compound	space group	case	method	remark	defect formation energy [eV]
Y₂IrNiB₂N₂	P4̄m2	neutral interstitial yttrium (Yᵢ), 32-atom supercell, referenced to the pure elements	r2SCAN+rVV10	doubtful: it includes the strain energy of another functional's geometry	8.32
W₂MoGe₂Si₄	I4mm	neutral antisite tungsten on the germanium sublattice (WGe) (next to 4 Mo, 5 Si and 1 W), 36-atom supercell, referenced to the pure elements	r²SCAN	-	2.93